compound; symmetry; system; functional; remark; result
zincblende GeSi; -; substitutional zirconium impurity at the silicon site (Zr_Si), ordered structure, neutral charge state, off-center Zr; HSE; from a small supercell, whose images affect the defect strongly; "distance r(Zr–Ge) to the 3 nearest Ge atoms adjacent to Zr or to its site before relaxation 2.56 Å; Zr–Ge stretching force constant for the 3 nearest Ge atoms among the neighbors of Zr and of its initial site 10.1 eV/Å²; Zr–Ge distance (4th nearest Ge among the neighbors of Zr and of its original site) 2.91 Å; longitudinal spring constant between zirconium and its 4th nearest germanium atom among the neighbors of its relaxed and initial positions 2.9 eV/Å²"
the reaction SiF2I* → SiFI* + F* on Si-terminated ZrSi2(021) (axes c < a < b); -; -; harmonic transition-state theory on RPBE//rev-vdW-DF2; -; "decadic logarithm of the forward rate coefficient in s⁻¹ at 200 °C 2.0; decadic logarithm of the forward rate coefficient in s⁻¹ at 300 °C 3.9; decadic logarithm of the forward rate coefficient in s⁻¹ at 400 °C 5.2; log10(k_rev/s⁻¹) at 300 °C, per site at unit coverages 2.5"
beta-Si3N4; P63/m; In on Si's site, charge -1, no free-carrier scattering, 1e20 defects/cm³; HSE06 (partly with r2SCAN force constants) + T-matrix and Boltzmann transport; "the same calculation in r2SCAN missed its lab check on dopants that give free carriers; the defect's scattering is probably a little low; this method makes the pure crystal's conductivity far too high"; "mean phonon scattering rate at 2 THz due solely to defect-induced IFC changes 0.82 ns⁻¹; mean phonon scattering rate at 3 THz due solely to defect-induced IFC changes 12 ns⁻¹; mean phonon scattering rate at 4 THz due solely to defect-induced IFC changes 21 ns⁻¹; mean phonon scattering rate at 6 THz due solely to defect-induced IFC changes 180 ns⁻¹; mean phonon scattering rate at 8 THz due solely to defect-induced IFC changes 170 ns⁻¹; mean phonon scattering rate at 12 THz due solely to defect-induced IFC changes 120 ns⁻¹"
splitting of a C6 chain into 2 CCC units (all species adsorbed) on the aluminum-terminated (110) face of Al3Ta; -; chain-C6: a chain of bare carbon atoms; rev-vdW-DF2; -; "d(C–C) at the saddle point for the bond being cleaved 1.93 Å; magnitude of the TS imaginary frequency with the slab atoms held fixed 384 1/cm; q_ads(TS), net Bader charge -5.37 e; ZPE correction to the forward barrier -0.04 eV"
corundum (alumina); -; interstitial iron (Fe_i), charge 0, spin 1, about S6 symmetry, nucleus: Al with 6 O at 1.85 to 1.98 Å, 2.79 Å from the atom with the most spin, mean of 6 alike; HSE; the isotropic part lacks core polarization; "isotropic ²⁷Al HFCC -1.13 MHz; ²⁷Al anisotropic hyperfine constant b (A∥ = a + 2b) 0.86 MHz"
an intermediate of the gas-phase ligand exchange HfI4 + AlH3 → HfHI3 + AlH2I; -; singlet, with both the old and the new bonds; PBE0-D3(BJ)//ωB97X-D3(BJ); not checked against measurements; H(298 K) − ΣH(free reactants, 298 K) -120.7 kJ mol⁻¹
low-density amorphous InGaZnO4 (4.75 g/cm³); -; "O atom (bonded to 1 In and 2 Ga; to 1 In, 1 Ga and 1 Zn without the defect; 1.76 Å from the defect) at an O vacancy (charge 0; the missing O was bonded to 2 In, 1 Ga and 1 Zn; nearest metals Ga at 2.0 Å, Zn at 2.5 Å, In at 2.6 Å, In at 2.9 Å and Zn at 3.3 Å)"; LAK on r2SCAN geometries; "such values missed their lab check; a learned potential made the glass; the sign means little, as η is near 1"; ¹⁷O C_Q 5.21 MHz
bare, unpassivated (001) surface of the C54 polymorph of TiSi2; -; "surface Ti atom (bonded to H and 7 Si, and to Si of the adsorbate; 0.1 Å above the adsorbate-free surface's top heavy atom) beside intact adsorbed SiH4, surface concentration Γ = 0.64 nm⁻²"; r2SCAN ΔSCF on r2SCAN+rVV10 geometries; "its lab check passed, but had no case like this; the thin slab distorts; the surface is metastable, as it has a lower form"; "EB(Ti 2p3/2) − EB(substrate Ti 2p3/2) 0.54 eV; Ti 2p3/2 core-level shift excluding final-state screening, relative to the same line of the substrate 0.78 eV; final-state component of the Ti 2p3/2 CLS (referenced to the substrate line) -0.24 eV"